DFT results

rev-vdW-DF2 run on W(100) with N at the transition state for inward diffusion, nitrogen coverage 1.2 nm⁻², connecting the most favorable sites at most 2.15 Å and 2.15–4.3 Å beneath the surface finished: Δz of N from the topmost clean-surface atoms (positive outward) = -2.77 Å, closest nitrogen–tungsten contact distance = 1.96 Å, Bader charge of the nitrogen atom = -1.42 e